Simulation summary

CaMg2Pt2 (I4/mmm)
functional: DFT (PBEsol)
formation energy from the elements: -0.7 eV/atom

RhIn₂ (Cmc2₁)
functional: MACE-MPA-0 (machine-learned potential)
formation energy from the elements: -0.3 eV/atom

Ba2ScBiO6 (R-3)
functional: MACE-MPA-0+D3(BJ) (machine-learned potential)
formation energy from the elements: -2.7 eV/atom

Ca₂Cu₄Te₃Se (Cm)
functional: SevenNet-l3i5+D3(BJ) (machine-learned potential)
formation energy from the elements: -0.7 eV/atom

Ti₆N (Cmmm)
functional: DFT (r2SCAN)
formation energy from the elements: -0.6 eV/atom

Mg₃Ga (I4/mmm)
functional: DFT (r2SCAN)
formation energy from the elements: -0.1 eV/atom

Ca₂Pd₄SiGeSb₂ (Amm2)
functional: BEEF-vdW
formation energy from the elements: -0.7 eV/atom

A15 V3Ga (Pm-3n)
functional: SCAN
formation energy from the elements: -0.3 eV/atom

CaGeO (P4/nmm)
functional: WC
remark: doubtful: it includes the strain energy of another functional's geometry
formation energy from the elements: -1.7 eV/atom

Ca₂CdBr₆ (C2/m)
functional: rVV10
formation energy from the elements: -1.9 eV/atom

CaLaPd (I4mm)
functional: WC
remark: doubtful: it includes the strain energy of another functional's geometry
formation energy from the elements: -0.4 eV/atom

Ta₂WAl (P4/mmm)
functional: PET-OMAD-S (machine-learned potential)
formation energy from the elements: -0.1 eV/atom

AgSc2AsSe2 (I-4m2)
functional: DFT (r2SCAN)
formation energy from the elements: -1.1 eV/atom

RbKNaRhH₆ (P3m1)
functional: rev-vdW-DF2
formation energy from the elements: -0.3 eV/atom

In₂SbAs (P-4m2)
functional: DFT-LDA
formation energy from the elements: -0.1 eV/atom

Cd₃Ge₃S₂Se₂Te₂ (Cm)
functional: DFT (PBEsol)
formation energy from the elements: -0.3 eV/atom